With DFT-HSE06, we obtain for monoclinic CN2Na2 (C2/m) a calculated band gap of 4.53 eV.